Calculated properties

Calculations on La2MoO6 (I-42m) with HSE06 yield a net magnetization of 0.00 Bohr magnetons per atom.
With r2SCANh, we obtain for SrBi2Te4 (R-3m, #166) a formation energy of -0.75 eV per atom.
Calculations on the (112) surface of Y4Ga2O (I4/mmm) with r2SCAN yield a WF of 3.80 eV.
Calculations on the CaNbO4(010) surface (P-1, #2) with band alignment in G0W0 (on r2SCAN's bands) yield an IP (G0W0) of 5.84 eV and an electron affinity from one-shot GW of 0.52 eV.
Calculations on SrLa2Al2O7 (Cmcm, #63) with r2SCAN yield a computed band-gap energy of 3.70 eV.
With r2SCAN, we obtain for the Ti3GaN(110) surface (Pm-3m, #221) a surface energy γ of 2.07 J/m2.
Calculations on the wurtzite-stannite Li2CdGeS4(010) surface with HSE06, as a correction to r2SCAN+rVV10 yield a HSE06 depth of the valence band maximum below the vacuum level of 6.67 eV and an electron affinity (EA) from the HSE06 hybrid functional of 3.16 eV.
Calculations on the Mg2Pd5Te(201) surface (Pbam, #55) with r2SCAN yield a WF of 4.41 eV.
Calculations on a nickel interstitial (Ni_i) in Sn3WO6 (C2/c, #15) with r2SCAN+rVV10, against HSE06's band edges yield an EC − ED of 1.24 eV and an ionisation energy of the defect's deepest level with respect to the closer band edge of 1.24 eV.
With revTPSS, we obtain for SrMg4Pd (Pmma, #51) a V/N of 24.7 Å^3/atom.
With r2SCAN, we obtain for LaMn2Ge2 (I4/mmm, #139) a formation energy of -0.66 eV per atom.
With r2SCAN, we obtain for the (0001) surface of Zr5Ge3 (P63/mcm) a surface energy γ of 1.78 J/m2.